DFT results

| Formula | Symmetry | Case | Method | Remark | Result |
|---|---|---|---|---|---|
| spinel nickel germanate | - | temperature: 300, mass of: Ni, mass: 24.3 | Boltzmann equation in r2SCAN+U, with Ni's mass set to 24.3 | without scattering by spins | orientation-averaged phonon thermal conductivity at room temperature from the Boltzmann transport equation using r²SCAN+U and a modified mass for one element 35.97 W/mK; lattice thermal conductivity along the most conductive direction at room temperature from the Boltzmann transport equation (r2SCAN+U, atomic mass of one element changed) 35.97 W/mK; κ_lat along the lowest-conductivity axis (T = 300 K, BTE, r²SCAN+U, mass of one atomic species changed) 35.97 W/mK; lattice thermal conductivity anisotropy ratio κ_max/κ_min at room temperature (BTE, r2SCAN+U, one element's mass changed) 1.00; directionally averaged lattice thermal conductivity of the isotopically pure crystal at room temperature from the Boltzmann transport equation using r²SCAN+U, with an altered atomic mass for one element 37.77 W/mK; κ_lat(300 K) along the a axis from the BTE with r2SCAN+U force constants and mass substitution on one element 35.97 W/mK |
| Ba2YBiO6 | C2/m | - | HSE06 | - | net magnetization 0.00 Bohr magnetons per atom |
| ScHf | P-6m2 | (0001) surface | r2SCAN | - | specific surface energy 1.71 J m-2 |
| hexagonal GeSb4Te7 | P-3m1 | - | optB86b-vdW | - | net magnetization 0.00 Bohr magnetons per atom |
| hexagonal Ba3Sr3Sb2N2 | P63/mmc | - | a photodiode's simulation (drift-diffusion, with HSE06's gap and carriers and r2SCAN+rVV10's spectrum) | - | bandwidth-efficiency product 0.00 GHz; QE at 980 nm 0.00 % |
| rhombohedral Pb3Bi2Po2S4 | R-3m | - | r2SCAN+rVV10 | - | volume per atom 29.2 Å³ per atom |
| trigonal CeGaSbO6 | P312 | temperature: 300, grain: 20, mass of: Ce, mass: 40.0 | Boltzmann equation in r2SCAN, with Ce's mass set to 40 | - | direction-averaged κL (20 nm grains, 300 K, r²SCAN phonon BTE, one element's mass changed) 4.37 W/mK |
| stannite-type Cu2CdSiTe4 | - | - | Boltzmann equation in r2SCAN+rVV10 | - | relative coherence contribution to the lattice thermal conductivity at room temperature (BTE, r2SCAN) 1.94 %; κL anisotropy (max/min) at room temperature from the r²SCAN phonon BTE 1.27; minimum over directions of the lattice thermal conductivity κl at room temperature from r2SCAN Boltzmann transport 4.26 W/mK; average frequency-normalised phonon linewidth at room temperature (Boltzmann transport, r2SCAN) 1.56 %; r²SCAN+rVV10 κl,avg at room temperature 5.02 W/mK |